Computed values

PBEsol ΔSCF on r²SCAN+rVV10 geometries predicts that a Se atom (bonded to 2 H, and to Al of the surface) of intact adsorbed H2Se on bare α-Al2O3(0001) (coverage 0.73 per nm²) (remark: its lab check passed, but had no case like this; its calibration, in a metal, may not carry over; at best metastable, as a reacted form is lower) has a Se 3d5/2 core ionization energy (relative to the vacuum level of the surface with no adsorbate, calibrated using one experimental peak) of 61.72 eV.